First-principles data

- La2Cu (space group C2/m): r2SCAN meta-GGA D<sub>calc</sub> 6.49 g/cc, cohesive energy per atom 4.01 eV per atom, Fermi-level density of states 0.957 per eV per atom
- Pd<sub>2</sub>Mg<sub>2</sub>Ca (space group I4/mmm, no. 139): r2SCAN meta-GGA solar absorptivity of a planar surface 29 %, quasi-static Q<sub>LSPR</sub> (−ε<sub>1</sub>/ε<sub>2</sub>) at 633 nm 1.30, reflectivity R(λ = 633 nm) 74 %, luminous transmittance in daylight (10 nm film) 40 %, ΔR between polarizations at 633 nm 5 points, intermediate-to-maximum principal plasma frequency ratio 0.82
- NaOH (space group R3m, no. 160): r2SCAN meta-GGA (remark: without LO-TO splitting) highest optical phonon frequency at Γ 3734 cm-1
- Sc3MgZr4Pt8 (space group Pm-3m): DFT (PBEsol) formation energy -1.0 eV per atom
- V<sub>2</sub>Nb<sub>2</sub>BaO<sub>10</sub> (space group R-3m, no. 166): r2SCAN meta-GGA formation energy -2.2 eV per atom
- Mo<sub>3</sub>C<sub>2</sub> (space group Pmn2<sub>1</sub>, no. 31): r2SCAN meta-GGA mean atomic volume 12 Å³ per atom
- Cu2CoRhO4 (space group C2/m, #12): PBEsol, of the electrons alone refraction index 3.818, optical birefringence 0.155
- V<sub>4</sub>Mg<sub>6</sub>As<sub>2</sub>O<sub>21</sub> (space group C2/m, no. 12): r2SCAN meta-GGA formation energy -2.5 eV per atom
- AuCd-type PtMo: r²SCAN, from the optical spectrum Drude plasma frequency 5.22 eV
- ThS (space group P6<sub>3</sub>/mmc, no. 194): r2SCAN meta-GGA formation energy -2.0 eV per atom [lab value: ThS (Fm-3m): formation enthalpy = -395.4 kJ/mol (298.15 K)]
- InMg<sub>2</sub>SbO<sub>6</sub> (space group R3, no. 146): HSE06 hybrid DFT calculated direct gap E<sub>g</sub>^dir 4.17 eV
- beta-ZrNCl: r²SCAN+rVV10 energy separation between the highest and second-highest valence bands at the VBM k-point 1.63 eV, smallest splitting between the lowest and next conduction bands near the conduction band minimum 1.09 eV, minimum energy spacing between the highest and second-highest valence bands near the band edge 1.46 eV, average in-plane hole effective mass 1.17 m₀
- ScZn<sub>2</sub>SbO<sub>6</sub> (space group R3, no. 146): r2SCAN meta-GGA hydrostatic piezoelectric coefficient d<sub>h</sub> 3.9 pC/N, minimum principal piezoelectric strain coefficient for a field along the polar axis -1.4 pC/N, largest shear piezoelectric strain constant 6.1 pC/N, maximum thickness-shear electromechanical coupling coefficient k² 2.0 %
- Rh<sub>5</sub>Sc<sub>3</sub>Pr<sub>4</sub>O<sub>18</sub> (space group P2<sub>1</sub>/c, no. 14): r2SCAN meta-GGA mean atomic volume 12 Å³ per atom
- Na5LiSn2 (space group I-42d): r2SCAN meta-GGA lowest principal plasma energy 2.87 eV, solar absorptivity of a planar surface 51 %, quasi-static Q<sub>LSPR</sub> (−ε<sub>1</sub>/ε<sub>2</sub>) at 633 nm 0.00, reflectivity R(λ = 633 nm) 27 %, ΔR between polarizations at 633 nm 1 points, intermediate-to-maximum principal plasma frequency ratio 0.91
- ZrHfAsBr<sub>2</sub> (space group P3m1, no. 156): r²SCAN+rVV10 total magnetic moment per atom 0.0 Bohr magnetons per atom